Simulation summary

gas-phase reaction W(OMe)6 → WH(OMe)5 + HCHO
functional: transition-state theory on PBE0-D3(BJ)
remark: not checked against measurements
decadic logarithm of k∞ in s⁻¹ at a temperature of 200 °C: -12.4
decadic logarithm of k∞ in s⁻¹ at a temperature of 300 °C: -7.9
decadic logarithm of k∞ in s⁻¹ at a temperature of 400 °C: -4.7

gas-phase reaction GaH2(SiH3) → GaH + SiH4
functional: transition-state theory on r2SCAN-D4//PBE0-D3(BJ)
remark: not checked against measurements
decadic logarithm of k∞ in s⁻¹ at a temperature of 200 °C: -3.5
decadic logarithm of k∞ in s⁻¹ at a temperature of 300 °C: -0.7
decadic logarithm of k∞ in s⁻¹ at a temperature of 400 °C: 1.2

gas-phase reaction Zr(NHMe)(NMe2)3 → ZrH(NMe2)3 + HN=CH2
functional: transition-state theory on PBE0-D3(BJ)
remark: not checked against measurements; the saddle lies below the separated products
decadic logarithm of k∞ in s⁻¹ at a temperature of 200 °C: -8.0
decadic logarithm of k∞ in s⁻¹ at a temperature of 300 °C: -4.4
decadic logarithm of k∞ in s⁻¹ at a temperature of 400 °C: -1.8

gas-phase reaction SnH3Br → SnH2 + HBr
functional: transition-state theory on ωB97M-V//PBE0-D3(BJ)
remark: not checked against measurements
decadic logarithm of k∞ in s⁻¹ at a temperature of 200 °C: -8.2
decadic logarithm of k∞ in s⁻¹ at a temperature of 300 °C: -4.3
decadic logarithm of k∞ in s⁻¹ at a temperature of 400 °C: -1.6

gas-phase reaction ZrEt(OMe)3 → ZrH(OMe)3 + C2H4
functional: transition-state theory on r2SCAN-D4//PBE0-D3(BJ)
remark: not checked against measurements
decadic logarithm of k∞ in s⁻¹ at a temperature of 200 °C: -1.8
decadic logarithm of k∞ in s⁻¹ at a temperature of 300 °C: 0.7
decadic logarithm of k∞ in s⁻¹ at a temperature of 400 °C: 2.5

gas-phase reaction In(NEtMe) → InH + MeN=CHMe
functional: transition-state theory on r2SCAN-D4//PBE0-D3(BJ)
remark: not checked against measurements; the saddle lies below the separated products
decadic logarithm of k∞ in s⁻¹ at a temperature of 200 °C: 1.5
decadic logarithm of k∞ in s⁻¹ at a temperature of 300 °C: 3.6
decadic logarithm of k∞ in s⁻¹ at a temperature of 400 °C: 5.2

gas-phase reaction As(NHMe)3 → AsH(NHMe)2 + HN=CH2
functional: transition-state theory on CCSD(T)//PBE0-D3(BJ)
remark: not checked against measurements
decadic logarithm of k∞ in s⁻¹ at a temperature of 200 °C: -11.6
decadic logarithm of k∞ in s⁻¹ at a temperature of 300 °C: -7.3
decadic logarithm of k∞ in s⁻¹ at a temperature of 400 °C: -4.2

gas-phase reaction Sb(iBu)3 → SbH(iBu)2 + Me2C=CH2
functional: transition-state theory on ωB97M-V//PBE0-D3(BJ)
remark: not checked against measurements
decadic logarithm of k∞ in s⁻¹ at a temperature of 200 °C: -15.8
decadic logarithm of k∞ in s⁻¹ at a temperature of 300 °C: -10.6
decadic logarithm of k∞ in s⁻¹ at a temperature of 400 °C: -6.9

gas-phase reaction NbEt5 → NbHEt4 + C2H4
functional: transition-state theory on ωB97M-V
remark: not checked against measurements; the saddle lies below the separated products
decadic logarithm of k∞ in s⁻¹ at a temperature of 200 °C: 1.1
decadic logarithm of k∞ in s⁻¹ at a temperature of 300 °C: 3.1
decadic logarithm of k∞ in s⁻¹ at a temperature of 400 °C: 4.5

the gas-phase reaction InMe2(O2CH) → InHMe2 + CO2
functional: transition-state theory on ωB97M-V//PBE0-D3(BJ)
remark: not checked against measurements
decadic logarithm of k∞ in s⁻¹ at a temperature of 200 °C: -3.5
decadic logarithm of k∞ in s⁻¹ at a temperature of 300 °C: -0.5
decadic logarithm of k∞ in s⁻¹ at a temperature of 400 °C: 1.6

gas-phase reaction AsH2Me → AsH + CH4
functional: transition-state theory on CCSD(T)//PBE0-D3(BJ)
remark: not checked against measurements; the products need a change of spin
decadic logarithm of k∞ in s⁻¹ at a temperature of 200 °C: -9.5
decadic logarithm of k∞ in s⁻¹ at a temperature of 300 °C: -5.4
decadic logarithm of k∞ in s⁻¹ at a temperature of 400 °C: -2.6

gas-phase reaction Al(nPr)3 → AlH(nPr)2 + propene
functional: transition-state theory on ωB97M-V//PBE0-D3(BJ)
remark: not checked against measurements
decadic logarithm of k∞ in s⁻¹ at a temperature of 200 °C: 0.1
decadic logarithm of k∞ in s⁻¹ at a temperature of 300 °C: 2.4
decadic logarithm of k∞ in s⁻¹ at a temperature of 400 °C: 4.1

gas-phase reaction Ge(NEtMe)4 → GeH(NEtMe)3 + MeN=CHMe
functional: transition-state theory on PBE0-D3(BJ)
remark: not checked against measurements
decadic logarithm of k∞ in s⁻¹ at a temperature of 200 °C: -17.8
decadic logarithm of k∞ in s⁻¹ at a temperature of 300 °C: -12.3
decadic logarithm of k∞ in s⁻¹ at a temperature of 400 °C: -8.4

gas-phase reaction GeH3(vinyl) → GeH4 + C2H2
functional: transition-state theory on CCSD(T)//PBE0-D3(BJ)
remark: not checked against measurements
decadic logarithm of k∞ in s⁻¹ at a temperature of 200 °C: -29.5
decadic logarithm of k∞ in s⁻¹ at a temperature of 300 °C: -21.9
decadic logarithm of k∞ in s⁻¹ at a temperature of 400 °C: -16.5

gas-phase reaction Hf(NHtBu)(NMe2)3 → Hf(NH2)(NMe2)3 + Me2C=CH2
functional: transition-state theory on ωB97M(2)//PBE0-D3(BJ)
remark: not checked against measurements
decadic logarithm of k∞ in s⁻¹ at a temperature of 200 °C: -19.4
decadic logarithm of k∞ in s⁻¹ at a temperature of 300 °C: -13.7
decadic logarithm of k∞ in s⁻¹ at a temperature of 400 °C: -9.7

gas-phase reaction Zn(NHMe)2 → ZnH(NHMe) + HN=CH2
functional: transition-state theory on CCSD(T)//PBE0-D3(BJ)
remark: not checked against measurements
decadic logarithm of k∞ in s⁻¹ at a temperature of 200 °C: -7.0
decadic logarithm of k∞ in s⁻¹ at a temperature of 300 °C: -3.5
decadic logarithm of k∞ in s⁻¹ at a temperature of 400 °C: -1.0

gas-phase reaction SnH3Et → SnH4 + C2H4
functional: transition-state theory on PBE0-D3(BJ)
remark: not checked against measurements
decadic logarithm of k∞ in s⁻¹ at a temperature of 200 °C: -25.0
decadic logarithm of k∞ in s⁻¹ at a temperature of 300 °C: -18.3
decadic logarithm of k∞ in s⁻¹ at a temperature of 400 °C: -13.6

the gas-phase reaction TiCp(OiPr)3 → TiCp(OH)(OiPr)2 + propene
functional: transition-state theory on r2SCAN-D4//PBE0-D3(BJ)
remark: not checked against measurements
decadic logarithm of k∞ in s⁻¹ at a temperature of 200 °C: -11.8
decadic logarithm of k∞ in s⁻¹ at a temperature of 300 °C: -7.4
decadic logarithm of k∞ in s⁻¹ at a temperature of 400 °C: -4.3

the gas-phase reaction AlH2(SiMe3) → AlH + SiHMe3
functional: transition-state theory on r2SCAN-D4//PBE0-D3(BJ)
remark: not checked against measurements
decadic logarithm of k∞ in s⁻¹ at a temperature of 200 °C: -4.2
decadic logarithm of k∞ in s⁻¹ at a temperature of 300 °C: -1.3
decadic logarithm of k∞ in s⁻¹ at a temperature of 400 °C: 0.7

gas-phase reaction Ti(OMe)3(OEt) → TiH(OMe)3 + MeCHO
functional: transition-state theory on PBE0-D3(BJ)
remark: not checked against measurements; the saddle lies below the separated products
decadic logarithm of k∞ in s⁻¹ at a temperature of 200 °C: -10.6
decadic logarithm of k∞ in s⁻¹ at a temperature of 300 °C: -6.4
decadic logarithm of k∞ in s⁻¹ at a temperature of 400 °C: -3.3

gas-phase reaction V(NtBu)(OtBu)3 → V(NtBu)(OH)(OtBu)2 + Me2C=CH2
functional: transition-state theory on ωB97M-V//PBE0-D3(BJ)
remark: not checked against measurements
decadic logarithm of k∞ in s⁻¹ at a temperature of 200 °C: -10.0
decadic logarithm of k∞ in s⁻¹ at a temperature of 300 °C: -5.7
decadic logarithm of k∞ in s⁻¹ at a temperature of 400 °C: -2.7

gas-phase reaction GeCl3(NHEt) → GeCl3(NH2) + C2H4
functional: transition-state theory on PBE0-D3(BJ)
remark: not checked against measurements
decadic logarithm of k∞ in s⁻¹ at a temperature of 200 °C: -18.7
decadic logarithm of k∞ in s⁻¹ at a temperature of 300 °C: -13.0
decadic logarithm of k∞ in s⁻¹ at a temperature of 400 °C: -9.0

gas-phase reaction GeEt2 → GeHEt + C2H4
functional: transition-state theory on r2SCAN-D4//PBE0-D3(BJ)
remark: not checked against measurements; the saddle lies below the separated products
decadic logarithm of k∞ in s⁻¹ at a temperature of 200 °C: 4.3
decadic logarithm of k∞ in s⁻¹ at a temperature of 300 °C: 6.7
decadic logarithm of k∞ in s⁻¹ at a temperature of 400 °C: 8.4

gas-phase reaction ZrCl3(OtBu) → ZrCl3(OH) + Me2C=CH2
functional: transition-state theory on ωB97M-V//PBE0-D3(BJ)
remark: not checked against measurements
decadic logarithm of k∞ in s⁻¹ at a temperature of 200 °C: -7.7
decadic logarithm of k∞ in s⁻¹ at a temperature of 300 °C: -3.9
decadic logarithm of k∞ in s⁻¹ at a temperature of 400 °C: -1.2